Relaxed structures from a DFT study of the reaction O-Mg(C5H5)* + H2 → O-MgH* + CpH (co-reactant's ligand exchange; following O-H* + MgCp2 → O-Mg(C5H5)* + CpH; the grafted Mg is bonded to one O and one OH of the surface) on α-cristobalite SiO2(101) with 4.9 single silanols per nm²

They can include metastable forms, forms that only their symmetry keeps from distorting, and reference structures, such as a clean host or a free molecule. Many lattices were held, and may come from another functional. Learned potentials proposed many of the starting structures, and made any amorphous part.

A slab (5 C, 22 H, 1 Mg, 64 O and 32 Si atoms), relaxed in r2SCAN+rVV10 with the first 40 atoms held:
124
Lattice="12.8567 0 0 -2.0524 12.6918 0 0 0 25" pbc="T T F"
H 7.08 2.814 6
H 3.353 5.987 6
H -0.375 9.16 6
H 8.755 12.333 6
H 1.73 0.184 6.474
H 10.859 3.357 6.474
H 7.132 6.53 6.474
H 3.405 9.703 6.474
O 5.86 1.102 7.332
O 2.133 4.275 7.332
O 11.262 7.448 7.332
O 7.535 10.621 7.332
Si 6.589 2.542 7.355
Si 2.862 5.715 7.355
Si -0.866 8.888 7.355
Si 8.264 12.061 7.355
Si 2.254 0.294 7.843
O 9.266 0.518 7.774
Si 11.383 3.467 7.843
O 5.539 3.691 7.774
Si 7.656 6.64 7.843
O 1.812 6.864 7.774
Si 3.929 9.813 7.843
O 10.942 10.037 7.774
O 0 2.816 7.898
O 9.129 5.989 7.898
O 5.402 9.162 7.898
O 1.675 12.335 7.898
Si 5.232 0.017 8.345
O 2.383 1.84 8.29
Si 1.505 3.19 8.345
O 11.512 5.013 8.29
Si 10.634 6.363 8.345
O 7.785 8.186 8.29
Si 6.907 9.536 8.345
O 4.058 11.358 8.29
O 7.806 2.577 8.414
O 4.078 5.75 8.414
O 0.351 8.923 8.414
O 9.48 12.096 8.414
Si 9.105 1.721 8.851
O 10.408 2.676 8.868
Si 5.377 4.89 8.856
O 6.68 5.847 8.868
Si 1.652 8.069 8.863
O 2.959 9.018 8.864
Si 10.78 11.238 8.854
O -0.776 12.195 8.866
O 5.285 0.672 9.81
O 1.521 3.827 9.828
O 10.646 6.999 9.827
O 6.913 10.171 9.83
O 5.177 4.3 10.349
O 8.91 1.148 10.354
O 1.464 7.547 10.382
O 10.569 10.67 10.352
O 1.713 11.686 11.145
Si 4.539 0.409 11.21
O 0.005 2.206 11.241
O 9.146 5.366 11.244
Si 0.835 3.601 11.266
Si 9.954 6.773 11.262
O 5.452 8.514 11.261
Si 6.236 9.929 11.269
O 3.524 1.632 11.485
O -0.147 4.841 11.59
O 8.949 7.998 11.583
O 5.215 11.144 11.599
Si 9.369 1.379 11.889
Si 5.611 4.503 11.898
Si 1.896 7.788 11.932
Si 11.051 10.894 11.885
O -0.337 10.297 12.128
O 10.828 0.765 12.175
O 7.094 3.926 12.171
O 3.36 7.164 12.214
O -1.704 12.467 12.248
O 9.473 2.944 12.263
O 5.697 6.071 12.265
O 2.013 9.345 12.339
O 5.694 0.453 12.358
Si 12.379 1.152 12.383
O 1.983 3.574 12.408
Si 8.639 4.323 12.386
O 11.102 6.785 12.402
Si 4.924 7.479 12.408
O 7.393 9.976 12.402
Si 1.197 10.76 12.406
Si 3.301 2.676 12.707
Si -0.409 5.95 12.746
Si 8.724 9.113 12.738
Si 4.97 12.309 12.687
O 8.3 0.588 12.828
O 4.565 3.685 12.83
O 9.99 10.113 12.836
O 0.83 6.982 12.852
O 1.487 11.572 13.742
O -0.234 1.831 13.846
O 8.885 5.005 13.847
O 5.226 8.137 13.865
H 3.132 0.841 13.965
O 3.003 1.809 14.053
O 4.612 11.595 14.149
H 0.672 1.766 14.182
H 9.799 4.969 14.167
O -0.752 5.203 14.154
H 6.151 8.11 14.151
O 8.369 8.381 14.151
H -0.377 4.326 14.296
H 8.759 7.514 14.315
H 5.252 10.955 14.491
Mg 2.775 11.14 15.075
H 4.922 0.998 15.381
H 2.872 8.123 15.459
H 5.263 0.67 15.963
C 2.827 9.023 16.058
H 0.636 9.378 16.286
H 4.983 9.466 16.423
C 1.653 9.678 16.505
C 3.944 9.745 16.554
C 2.039 10.812 17.26
C 3.459 10.854 17.293
H 1.372 11.51 17.75
H 4.062 11.579 17.823

A slab (5 C, 22 H, 1 Mg, 64 O and 32 Si atoms), relaxed in r2SCAN+rVV10 with the first 40 atoms held:
124
Lattice="12.8567 0 0 -2.0524 12.6918 0 0 0 25" pbc="T T F"
H 7.08 2.814 6
H 3.353 5.987 6
H -0.375 9.16 6
H 8.755 12.333 6
H 1.73 0.184 6.474
H 10.859 3.357 6.474
H 7.132 6.53 6.474
H 3.405 9.703 6.474
O 5.86 1.102 7.332
O 2.133 4.275 7.332
O 11.262 7.448 7.332
O 7.535 10.621 7.332
Si 6.589 2.542 7.355
Si 2.862 5.715 7.355
Si -0.866 8.888 7.355
Si 8.264 12.061 7.355
Si 2.254 0.294 7.843
O 9.266 0.518 7.774
Si 11.383 3.467 7.843
O 5.539 3.691 7.774
Si 7.656 6.64 7.843
O 1.812 6.864 7.774
Si 3.929 9.813 7.843
O 10.942 10.037 7.774
O 0 2.816 7.898
O 9.129 5.989 7.898
O 5.402 9.162 7.898
O 1.675 12.335 7.898
Si 5.232 0.017 8.345
O 2.383 1.84 8.29
Si 1.505 3.19 8.345
O 11.512 5.013 8.29
Si 10.634 6.363 8.345
O 7.785 8.186 8.29
Si 6.907 9.536 8.345
O 4.058 11.358 8.29
O 7.806 2.577 8.414
O 4.078 5.75 8.414
O 0.351 8.923 8.414
O 9.48 12.096 8.414
Si 9.109 1.721 8.852
O 10.408 2.678 8.867
Si 5.379 4.895 8.854
O 6.682 5.85 8.864
Si 1.649 8.063 8.852
O 2.954 9.018 8.864
Si 10.778 11.235 8.855
O -0.777 12.193 8.864
O 5.232 0.653 9.835
O 1.522 3.832 9.822
O 10.662 7.012 9.82
O 6.941 10.183 9.822
O 1.457 7.453 10.334
O 10.552 10.651 10.342
O 8.932 1.153 10.358
O 5.196 4.345 10.362
O 0.069 2.167 11.244
O 9.195 5.345 11.217
O 5.451 8.522 11.209
O 1.68 11.71 11.233
Si 4.522 0.421 11.271
Si 0.85 3.588 11.264
Si 9.98 6.763 11.253
Si 6.259 9.922 11.25
O 3.571 1.666 11.646
O -0.179 4.797 11.582
O 8.951 7.964 11.58
O 5.24 11.135 11.584
Si 9.407 1.378 11.892
Si 5.657 4.565 11.901
Si 1.915 7.711 11.867
Si 11.061 10.843 11.872
O 3.388 7.095 12.14
O -0.339 10.204 12.073
O 10.868 0.771 12.179
O 7.129 3.956 12.158
O 2.044 9.275 12.191
O -1.683 12.412 12.239
O 9.497 2.94 12.278
O 5.782 6.135 12.284
O 5.707 0.409 12.406
Si 12.435 1.115 12.388
O 2 3.629 12.394
Si 8.678 4.328 12.376
O 11.128 6.78 12.393
Si 4.926 7.5 12.363
O 7.399 9.94 12.398
Si 1.194 10.654 12.404
Si -0.398 5.92 12.731
Si 8.73 9.077 12.738
Si 5.016 12.288 12.68
O 8.328 0.584 12.819
Si 3.329 2.792 12.802
O 4.603 3.797 12.847
O 0.867 6.924 12.823
O 9.995 10.075 12.831
O 8.931 5.037 13.826
O 5.149 8.246 13.81
O 1.45 11.259 13.829
O -0.152 1.779 13.85
H 9.845 4.993 14.147
H 6.056 8.181 14.148
O 8.377 8.334 14.148
O 4.677 11.544 14.137
H 0.764 1.737 14.171
O 2.98 2.155 14.239
O -0.745 5.198 14.152
H 4.95 10.613 14.189
H -0.321 4.35 14.332
H 8.703 7.431 14.259
H 3.68 1.685 14.784
Mg 2.77 12.027 14.896
H 4.709 0.949 15.575
H 2.86 9.253 15.644
H 0.384 9.97 16.39
C 2.639 10.004 16.396
C 1.288 10.371 16.827
H 4.624 10.659 17.037
C 3.545 10.731 17.1
C 1.379 11.289 17.81
H 3.05 12.655 17.992
C 2.816 11.586 18.087
H 0.556 11.767 18.325
H 3.096 11.305 19.113

A slab (5 C, 22 H, 1 Mg, 64 O and 32 Si atoms), relaxed in r2SCAN+rVV10 with the first 40 atoms held:
124
Lattice="12.8567 0 0 -2.0524 12.6918 0 0 0 25" pbc="T T F"
H 7.08 2.814 6
H 3.353 5.987 6
H -0.375 9.16 6
H 8.755 12.333 6
H 1.73 0.184 6.474
H 10.859 3.357 6.474
H 7.132 6.53 6.474
H 3.405 9.703 6.474
O 5.86 1.102 7.332
O 2.133 4.275 7.332
O 11.262 7.448 7.332
O 7.535 10.621 7.332
Si 6.589 2.542 7.355
Si 2.862 5.715 7.355
Si -0.866 8.888 7.355
Si 8.264 12.061 7.355
Si 2.254 0.295 7.843
O 9.267 0.518 7.774
Si 11.383 3.467 7.843
O 5.539 3.691 7.774
Si 7.656 6.64 7.843
O 1.812 6.864 7.774
Si 3.929 9.813 7.843
O 10.941 10.037 7.774
O 0 2.816 7.898
O 9.129 5.989 7.898
O 5.402 9.162 7.898
O 1.675 12.335 7.898
Si 5.232 0.017 8.345
O 2.383 1.84 8.29
Si 1.505 3.19 8.345
O 11.512 5.013 8.29
Si 10.634 6.363 8.345
O 7.785 8.186 8.29
Si 6.907 9.536 8.345
O 4.058 11.358 8.29
O 7.806 2.577 8.414
O 4.078 5.75 8.414
O 0.351 8.923 8.414
O 9.481 12.096 8.414
Si 9.105 1.72 8.851
O 10.407 2.675 8.866
Si 5.377 4.889 8.855
O 6.679 5.847 8.867
Si 1.652 8.069 8.862
O 2.959 9.018 8.863
Si 10.78 11.238 8.854
O -0.776 12.195 8.864
O 5.285 0.671 9.811
O 1.52 3.826 9.829
O 10.646 7.001 9.826
O 6.914 10.172 9.829
O 5.176 4.297 10.347
O 10.571 10.667 10.35
O 8.909 1.145 10.352
O 1.466 7.544 10.381
O 1.714 11.683 11.142
Si 4.54 0.405 11.21
O 0.007 2.206 11.242
O 9.148 5.365 11.24
Si 0.836 3.6 11.269
Si 9.955 6.772 11.261
O 5.458 8.51 11.258
Si 6.239 9.927 11.268
O 3.524 1.629 11.486
O -0.144 4.841 11.596
O 8.949 7.996 11.584
O 5.215 11.14 11.6
Si 9.371 1.376 11.887
Si 5.614 4.499 11.894
Si 1.901 7.787 11.929
Si 11.054 10.891 11.883
O -0.335 10.291 12.125
O 10.831 0.761 12.168
O 7.098 3.922 12.162
O 3.365 7.162 12.207
O -1.699 12.465 12.242
O 9.477 2.941 12.257
O 5.703 6.067 12.261
O 2.018 9.343 12.335
O 5.696 0.448 12.358
Si 12.381 1.148 12.381
O 1.987 3.572 12.409
Si 8.643 4.32 12.381
O 11.105 6.785 12.399
Si 4.929 7.475 12.403
O 7.395 9.975 12.402
Si 1.199 10.756 12.402
Si 3.304 2.674 12.707
Si -0.407 5.953 12.748
Si 8.726 9.112 12.739
Si 4.973 12.306 12.686
O 8.303 0.585 12.826
O 4.57 3.681 12.828
O 9.991 10.113 12.833
O 0.834 6.982 12.851
O 1.489 11.569 13.739
O -0.233 1.82 13.847
O 8.885 5.001 13.843
O 5.23 8.133 13.861
H 3.139 0.841 13.969
O 3.009 1.809 14.056
O 4.616 11.593 14.15
H 0.672 1.754 14.184
H 9.796 4.964 14.17
O -0.755 5.215 14.159
H 6.154 8.105 14.15
O 8.371 8.383 14.154
H -0.355 4.354 14.326
H 8.773 7.524 14.33
H 5.259 10.958 14.494
Mg 2.78 11.122 15.065
H 4.936 0.98 15.384
H 2.918 8.098 15.408
H 5.262 0.648 15.972
C 2.85 8.989 16.017
H 0.653 9.308 16.217
H 4.994 9.46 16.42
C 1.661 9.62 16.456
C 3.949 9.72 16.538
C 2.02 10.75 17.232
C 3.439 10.811 17.286
H 1.335 11.433 17.715
H 4.024 11.537 17.836

A slab (5 C, 22 H, 1 Mg, 64 O and 32 Si atoms), relaxed in r2SCAN+rVV10 with the first 40 atoms held:
124
Lattice="12.8567 0 0 -2.0524 12.6918 0 0 0 25" pbc="T T F"
H 7.08 2.814 6
H 3.353 5.987 6
H -0.375 9.16 6
H 8.755 12.333 6
H 1.73 0.184 6.474
H 10.859 3.357 6.474
H 7.132 6.53 6.474
H 3.405 9.703 6.474
O 5.86 1.102 7.332
O 2.133 4.275 7.332
O 11.262 7.448 7.332
O 7.535 10.621 7.332
Si 6.589 2.542 7.355
Si 2.862 5.715 7.355
Si -0.866 8.888 7.355
Si 8.264 12.061 7.355
Si 2.254 0.295 7.843
O 9.267 0.518 7.774
Si 11.383 3.467 7.843
O 5.539 3.691 7.774
Si 7.656 6.64 7.843
O 1.812 6.864 7.774
Si 3.929 9.813 7.843
O 10.941 10.037 7.774
O 0 2.816 7.898
O 9.129 5.989 7.898
O 5.402 9.162 7.898
O 1.675 12.335 7.898
Si 5.232 0.017 8.345
O 2.383 1.84 8.29
Si 1.505 3.19 8.345
O 11.512 5.013 8.29
Si 10.634 6.363 8.345
O 7.785 8.186 8.29
Si 6.907 9.536 8.345
O 4.058 11.358 8.29
O 7.806 2.577 8.414
O 4.078 5.75 8.414
O 0.351 8.923 8.414
O 9.481 12.096 8.414
Si 9.105 1.721 8.85
O 10.408 2.675 8.866
Si 5.377 4.889 8.854
O 6.679 5.848 8.866
Si 1.652 8.068 8.859
O 2.959 9.018 8.864
Si 10.781 11.237 8.854
O -0.776 12.196 8.864
O 5.276 0.675 9.809
O 1.525 3.826 9.829
O 10.649 7.004 9.825
O 6.905 10.172 9.831
O 5.181 4.295 10.345
O 10.581 10.659 10.349
O 8.912 1.145 10.351
O 1.46 7.53 10.373
O 1.722 11.68 11.149
Si 4.541 0.407 11.213
O 0.022 2.202 11.244
O 9.154 5.367 11.234
Si 0.848 3.598 11.272
Si 9.961 6.773 11.26
O 5.461 8.514 11.273
Si 6.243 9.93 11.278
O 3.524 1.623 11.508
O -0.139 4.834 11.597
O 8.956 7.995 11.587
O 5.222 11.144 11.621
Si 9.389 1.381 11.88
Si 5.627 4.498 11.889
Si 1.91 7.763 11.916
Si 11.069 10.884 11.881
O -0.32 10.282 12.124
O 10.845 0.757 12.156
O 9.497 2.947 12.249
O 7.111 3.915 12.151
O 3.372 7.129 12.177
O -1.683 12.46 12.228
O 5.706 0.454 12.35
O 5.725 6.067 12.253
O 2.039 9.321 12.316
Si 12.396 1.14 12.377
O 1.997 3.575 12.414
Si 8.653 4.32 12.375
O 11.113 6.781 12.396
Si 4.93 7.463 12.401
O 7.408 9.979 12.402
Si 1.219 10.734 12.397
Si 3.315 2.68 12.722
Si -0.402 5.946 12.748
Si 8.737 9.113 12.742
Si 4.987 12.327 12.69
O 8.321 0.597 12.827
O 4.582 3.687 12.824
O 0.843 6.972 12.848
O 10.004 10.111 12.832
O 1.536 11.508 13.749
O -0.226 1.804 13.847
O 8.891 5.001 13.837
O 5.187 8.107 13.872
H 3.212 0.885 14.044
O 3.026 1.842 14.088
H 0.67 1.712 14.203
H 9.8 4.962 14.168
O -0.751 5.213 14.161
H 6.109 8.121 14.17
O 8.382 8.389 14.159
O 4.635 11.658 14.176
H -0.343 4.356 14.336
H 8.77 7.522 14.329
H 5.358 11.225 14.649
Mg 2.845 10.997 15.024
H -0.671 11.667 15.117
H -1.373 11.773 15.349
H 3.064 8.063 15.73
C 2.982 9.02 16.226
H 0.78 9.309 16.417
H 5.118 9.587 16.536
C 1.782 9.674 16.598
C 4.069 9.836 16.638
C 2.123 10.901 17.221
C 3.54 11.001 17.25
H 1.424 11.622 17.623
H 4.109 11.809 17.691

A slab (5 C, 22 H, 1 Mg, 64 O and 32 Si atoms), relaxed in r2SCAN+rVV10 with the first 40 atoms held:
124
Lattice="12.8567 0 0 -2.0524 12.6918 0 0 0 25" pbc="T T F"
H 7.08 2.814 6
H 3.353 5.987 6
H -0.375 9.16 6
H 8.755 12.333 6
H 1.73 0.184 6.474
H 10.859 3.357 6.474
H 7.132 6.53 6.474
H 3.405 9.703 6.474
O 5.86 1.102 7.332
O 2.133 4.275 7.332
O 11.262 7.448 7.332
O 7.535 10.621 7.332
Si 6.589 2.542 7.355
Si 2.862 5.715 7.355
Si -0.866 8.888 7.355
Si 8.264 12.061 7.355
Si 2.254 0.295 7.843
O 9.267 0.518 7.774
Si 11.383 3.467 7.843
O 5.539 3.691 7.774
Si 7.656 6.64 7.843
O 1.812 6.864 7.774
Si 3.929 9.813 7.843
O 10.941 10.037 7.774
O 0 2.816 7.898
O 9.129 5.989 7.898
O 5.402 9.162 7.898
O 1.675 12.335 7.898
Si 5.232 0.017 8.345
O 2.383 1.84 8.29
Si 1.505 3.19 8.345
O 11.512 5.013 8.29
Si 10.634 6.363 8.345
O 7.785 8.186 8.29
Si 6.907 9.536 8.345
O 4.058 11.358 8.29
O 7.806 2.577 8.414
O 4.078 5.75 8.414
O 0.351 8.923 8.414
O 9.481 12.096 8.414
Si 9.106 1.721 8.849
Si 5.379 4.893 8.845
O 10.408 2.676 8.867
O 6.68 5.85 8.865
Si 1.65 8.063 8.855
O 2.954 9.019 8.864
Si 10.783 11.237 8.857
O -0.777 12.199 8.864
O 5.21 0.664 9.83
O 1.527 3.843 9.816
O 10.658 7.013 9.821
O 6.928 10.187 9.822
O 5.204 4.29 10.335
O 1.466 7.45 10.337
O 8.912 1.151 10.352
O 10.6 10.664 10.357
O 0.078 2.177 11.233
O 9.193 5.366 11.236
O 5.432 8.563 11.235
Si 4.537 0.419 11.283
Si 0.849 3.603 11.252
Si 9.985 6.781 11.261
Si 6.25 9.956 11.262
O 1.703 11.706 11.256
O -0.184 4.801 11.578
O 8.967 7.991 11.593
O 5.251 11.183 11.598
O 3.548 1.646 11.667
Si 9.412 1.38 11.874
Si 5.689 4.557 11.855
Si 1.937 7.698 11.871
Si 11.096 10.866 11.893
O 10.874 0.756 12.121
O 7.147 3.928 12.146
O 3.409 7.072 12.135
O -0.307 10.243 12.149
O 9.531 2.945 12.247
O 5.825 6.132 12.16
O 2.061 9.26 12.196
Si 4.952 7.478 12.349
O -1.659 12.44 12.261
O 5.741 0.467 12.38
Si 12.425 1.125 12.362
O 2.012 3.648 12.376
Si 8.693 4.32 12.374
O 11.141 6.796 12.394
O 7.406 9.972 12.396
Si 1.248 10.657 12.446
Si -0.392 5.923 12.732
Si 8.739 9.114 12.74
Si 5.019 12.332 12.703
O 8.357 0.605 12.839
Si 3.353 2.824 12.754
O 4.617 3.831 12.826
O 0.885 6.907 12.825
O 10.008 10.107 12.834
O -0.217 1.821 13.826
O 8.927 4.993 13.84
O 5.205 8.092 13.832
O 1.593 11.261 13.854
O -0.739 5.18 14.144
H 6.127 8.108 14.128
H 0.645 1.66 14.233
O 3.106 2.16 14.225
H 9.84 4.973 14.162
O 8.374 8.395 14.158
O 4.704 11.626 14.176
H -0.404 4.282 14.257
H 8.783 7.541 14.343
H 5.42 11.121 14.584
H 3.392 2.68 14.981
Mg 2.927 11.003 15.144
H 4.647 0.649 15.218
H 3.236 8.025 15.66
H 5.068 0.539 15.831
C 3.201 8.944 16.23
H 5.356 9.51 16.363
C 4.32 9.743 16.581
H 1.029 9.2 16.655
C 2.043 9.559 16.762
C 3.85 10.859 17.318
C 2.44 10.745 17.428
H 4.463 11.639 17.752
H 1.784 11.435 17.943

A slab (5 C, 22 H, 1 Mg, 64 O and 32 Si atoms), relaxed in r2SCAN+rVV10 with the first 40 atoms held:
124
Lattice="12.8567 0 0 -2.0524 12.6918 0 0 0 25" pbc="T T F"
H 7.08 2.814 6
H 3.353 5.987 6
H -0.375 9.16 6
H 8.755 12.333 6
H 1.73 0.184 6.474
H 10.859 3.357 6.474
H 7.132 6.53 6.474
H 3.405 9.703 6.474
O 5.86 1.102 7.332
O 2.133 4.275 7.332
O 11.262 7.448 7.332
O 7.535 10.621 7.332
Si 6.589 2.542 7.355
Si 2.862 5.715 7.355
Si -0.866 8.888 7.355
Si 8.264 12.061 7.355
Si 2.254 0.294 7.843
O 9.266 0.518 7.774
Si 11.383 3.467 7.843
O 5.539 3.691 7.774
Si 7.656 6.64 7.843
O 1.812 6.864 7.774
Si 3.929 9.813 7.843
O 10.942 10.037 7.774
O 0 2.816 7.898
O 9.129 5.989 7.898
O 5.402 9.162 7.898
O 1.675 12.335 7.898
Si 5.232 0.017 8.345
O 2.383 1.84 8.29
Si 1.505 3.19 8.345
O 11.512 5.013 8.29
Si 10.634 6.363 8.345
O 7.785 8.186 8.29
Si 6.907 9.536 8.345
O 4.058 11.358 8.29
O 7.806 2.577 8.414
O 4.078 5.75 8.414
O 0.351 8.923 8.414
O 9.48 12.096 8.414
Si 9.106 1.721 8.85
O 10.408 2.676 8.867
Si 5.377 4.89 8.855
O 6.679 5.848 8.866
Si 1.651 8.068 8.859
O 2.958 9.017 8.865
Si 10.781 11.238 8.855
O -0.776 12.197 8.865
O 5.276 0.676 9.809
O 1.528 3.827 9.829
O 10.648 7.004 9.825
O 6.902 10.172 9.831
O 5.182 4.3 10.348
O 8.919 1.143 10.351
O 1.451 7.526 10.369
O 10.586 10.665 10.352
Si 4.546 0.406 11.216
O 0.031 2.197 11.243
O 9.151 5.371 11.238
O 1.732 11.677 11.158
Si 0.851 3.596 11.271
Si 9.963 6.775 11.262
O 5.466 8.516 11.288
Si 6.246 9.934 11.283
O 3.526 1.62 11.513
O -0.142 4.828 11.599
O 8.961 7.999 11.594
O 5.225 11.147 11.629
Si 9.396 1.383 11.88
Si 5.63 4.501 11.894
Si 1.909 7.755 11.911
Si 11.078 10.885 11.884
O -0.311 10.283 12.129
O 10.851 0.761 12.166
O 9.502 2.949 12.243
O 7.112 3.914 12.155
O 3.371 7.114 12.157
O -1.676 12.459 12.243
O 5.713 0.461 12.348
O 5.728 6.068 12.265
O 2.043 9.31 12.313
Si 12.404 1.141 12.381
O 1.999 3.575 12.414
Si 8.654 4.32 12.376
O 11.115 6.779 12.397
Si 4.922 7.46 12.405
O 7.417 9.986 12.397
Si 1.231 10.726 12.405
Si 3.318 2.682 12.723
Si -0.401 5.942 12.749
Si 8.742 9.12 12.744
Si 4.993 12.334 12.694
O 8.33 0.602 12.831
O 4.584 3.688 12.828
O 0.847 6.964 12.849
O 10.014 10.113 12.836
O -0.215 1.81 13.849
O 8.894 4.991 13.842
O 1.553 11.491 13.759
O 5.142 8.099 13.884
H 3.211 0.892 14.052
O 3.021 1.848 14.09
H 0.694 1.755 14.182
H 9.807 4.96 14.166
O -0.752 5.21 14.162
H 6.057 8.136 14.195
O 8.387 8.405 14.166
O 4.65 11.68 14.186
H -0.342 4.356 14.339
H 8.781 7.543 14.344
H 5.402 11.347 14.696
Mg 2.866 11.039 15.052
H 7.432 11.619 15.131
H 7.367 10.928 15.41
H 2.802 8.159 15.97
C 2.861 9.152 16.396
H 5.061 9.49 16.531
H 0.721 9.706 16.691
C 4.056 9.863 16.683
C 1.767 9.963 16.786
C 3.699 11.118 17.238
C 2.281 11.183 17.295
H 4.383 11.882 17.584
H 1.698 12.007 17.686

A slab (5 C, 20 H, 1 Mg, 64 O and 32 Si atoms), relaxed in r2SCAN+rVV10 with the first 40 atoms held:
122
Lattice="12.8567 0 0 -2.0524 12.6918 0 0 0 25" pbc="T T F"
H 7.08 2.814 6
H 3.353 5.987 6
H -0.375 9.16 6
H 8.755 12.333 6
H 1.73 0.184 6.474
H 10.859 3.357 6.474
H 7.132 6.53 6.474
H 3.405 9.703 6.474
O 5.86 1.102 7.332
O 2.133 4.275 7.332
O 11.262 7.448 7.332
O 7.535 10.621 7.332
Si 6.589 2.542 7.355
Si 2.862 5.715 7.355
Si -0.866 8.888 7.355
Si 8.264 12.061 7.355
Si 2.254 0.294 7.843
O 9.266 0.518 7.774
Si 11.383 3.467 7.843
O 5.539 3.691 7.774
Si 7.656 6.64 7.843
O 1.812 6.864 7.774
Si 3.929 9.813 7.843
O 10.942 10.037 7.774
O 0 2.816 7.898
O 9.129 5.989 7.898
O 5.402 9.162 7.898
O 1.675 12.335 7.898
Si 5.232 0.017 8.345
O 2.383 1.84 8.29
Si 1.505 3.19 8.345
O 11.512 5.013 8.29
Si 10.634 6.363 8.345
O 7.785 8.186 8.29
Si 6.907 9.536 8.345
O 4.058 11.358 8.29
O 7.806 2.577 8.414
O 4.078 5.75 8.414
O 0.351 8.923 8.414
O 9.48 12.096 8.414
Si 9.106 1.721 8.85
O 10.408 2.676 8.867
Si 5.377 4.889 8.855
O 6.679 5.848 8.867
Si 1.652 8.068 8.86
O 2.958 9.019 8.865
Si 10.781 11.238 8.854
O -0.776 12.196 8.865
O 5.276 0.675 9.81
O 1.527 3.827 9.829
O 10.648 7.003 9.826
O 6.907 10.174 9.83
O 5.18 4.294 10.345
O 8.917 1.144 10.351
O 1.462 7.531 10.374
O 10.581 10.665 10.351
Si 4.54 0.414 11.215
O 0.021 2.207 11.247
O 9.144 5.376 11.24
O 1.716 11.69 11.157
Si 0.846 3.604 11.271
Si 9.959 6.778 11.262
O 5.455 8.524 11.275
Si 6.241 9.939 11.277
O 3.527 1.634 11.508
O -0.139 4.843 11.591
O 8.958 8.006 11.585
O 5.224 11.156 11.616
Si 9.389 1.386 11.881
Si 5.626 4.503 11.89
Si 1.909 7.768 11.919
Si 11.068 10.89 11.883
O -0.322 10.287 12.131
O 10.845 0.765 12.169
O 9.496 2.953 12.241
O 7.107 3.917 12.158
O 5.724 6.073 12.246
O 3.37 7.134 12.187
O -1.683 12.465 12.238
O 2.038 9.326 12.315
O 5.704 0.461 12.352
Si 12.397 1.147 12.383
O 1.992 3.582 12.416
Si 8.649 4.323 12.377
O 11.109 6.784 12.4
Si 4.929 7.468 12.401
O 7.405 9.986 12.402
Si 1.217 10.739 12.405
Si 3.313 2.69 12.722
Si -0.403 5.951 12.747
Si 8.734 9.122 12.741
Si 4.986 12.335 12.689
O 8.319 0.608 12.829
O 4.578 3.699 12.829
O 10.002 10.119 12.836
O 0.839 6.98 12.851
O 8.889 4.993 13.844
O 1.536 11.504 13.76
O -0.218 1.812 13.852
O 5.195 8.105 13.873
H 3.212 0.895 14.048
O 3.018 1.851 14.085
H 0.69 1.751 14.186
H 9.8 4.954 14.171
O -0.748 5.212 14.158
H 6.117 8.121 14.167
O 8.376 8.398 14.157
O 4.636 11.658 14.172
H -0.336 4.357 14.33
H 8.784 7.544 14.342
H 5.359 11.221 14.642
Mg 2.849 10.992 15.029
H 3.166 8.068 15.765
C 3.061 9.028 16.252
H 0.853 9.258 16.459
H 5.184 9.654 16.539
C 1.847 9.653 16.627
C 4.129 9.877 16.647
C 2.159 10.894 17.237
C 3.572 11.032 17.253
H 1.446 11.599 17.643
H 4.124 11.857 17.684

A slab (16 H, 1 Mg, 64 O and 32 Si atoms), relaxed in r2SCAN+rVV10 with the first 40 atoms held:
113
Lattice="12.8567 0 0 -2.0524 12.6918 0 0 0 25" pbc="T T F"
H 7.08 2.814 6
H 3.353 5.987 6
H -0.375 9.16 6
H 8.755 12.333 6
H 1.73 0.184 6.474
H 10.859 3.357 6.474
H 7.132 6.53 6.474
H 3.405 9.703 6.474
O 5.86 1.102 7.332
O 2.133 4.275 7.332
O 11.262 7.448 7.332
O 7.535 10.621 7.332
Si 6.589 2.542 7.355
Si 2.862 5.715 7.355
Si -0.866 8.888 7.355
Si 8.264 12.061 7.355
Si 2.254 0.295 7.843
O 9.267 0.518 7.774
Si 11.383 3.467 7.843
O 5.539 3.691 7.774
Si 7.656 6.64 7.843
O 1.812 6.864 7.774
Si 3.929 9.813 7.843
O 10.941 10.037 7.774
O 0 2.816 7.898
O 9.129 5.989 7.898
O 5.402 9.162 7.898
O 1.675 12.335 7.898
Si 5.232 0.017 8.345
O 2.383 1.84 8.29
Si 1.505 3.19 8.345
O 11.512 5.013 8.29
Si 10.634 6.363 8.345
O 7.785 8.186 8.29
Si 6.907 9.536 8.345
O 4.058 11.358 8.29
O 7.806 2.577 8.414
O 4.078 5.75 8.414
O 0.351 8.923 8.414
O 9.481 12.096 8.414
Si 10.78 11.239 8.848
Si 9.106 1.72 8.852
O 10.408 2.674 8.866
Si 5.376 4.892 8.86
O 6.682 5.844 8.866
Si 1.649 8.071 8.853
O 2.96 9.015 8.867
O -0.774 12.194 8.865
O 5.284 0.648 9.825
O 1.541 3.824 9.828
O 10.631 6.995 9.83
O 6.955 10.141 9.838
O 10.569 10.657 10.336
O 8.919 1.137 10.351
O 5.164 4.337 10.364
O 1.413 7.561 10.369
O 1.74 11.625 11.15
Si 4.574 0.347 11.237
O 0.059 2.164 11.221
O 5.535 8.424 11.25
Si 0.872 3.566 11.27
O 9.207 5.317 11.267
Si 9.981 6.744 11.285
Si 6.301 9.849 11.278
O 3.561 1.552 11.569
O -0.119 4.791 11.612
O 8.963 7.946 11.648
O 5.25 11.054 11.574
Si 9.406 1.336 11.884
Si 5.631 4.491 11.912
Si 1.914 7.714 11.899
Si 11.076 10.865 11.858
O 10.877 0.729 12.134
O 7.115 3.893 12.107
O 3.376 7.059 12.051
O -0.317 10.216 12.055
O -1.634 12.434 12.225
O 9.482 2.891 12.292
O 5.738 0.332 12.377
Si 12.429 1.111 12.361
O 2.026 3.532 12.406
Si 8.653 4.279 12.391
O 5.712 6.038 12.374
O 11.16 6.759 12.389
Si 4.909 7.439 12.389
O 2.079 9.272 12.38
O 7.43 9.906 12.432
Si 1.196 10.682 12.375
Si 3.337 2.644 12.748
Si 5.038 12.214 12.669
O 8.358 0.499 12.815
O 4.607 3.642 12.838
Si -0.379 5.905 12.762
Si 8.79 9.083 12.801
O 10.024 10.122 12.825
O 0.877 6.926 12.854
O -0.199 1.787 13.826
O 5.092 8.239 13.783
O 1.54 11.361 13.77
O 8.803 4.947 13.863
O 3.015 1.85 14.131
O 4.729 11.42 14.116
H 3.269 0.912 14.161
H 0.703 1.726 14.175
H 9.701 5.064 14.204
O -0.718 5.179 14.176
H -0.378 4.288 14.318
O 8.698 8.444 14.28
H 8.172 7.647 14.397
H 5.48 10.895 14.435
H 4.41 8.272 14.505
Mg 2.983 10.32 14.455
H 3.367 8.957 15.465
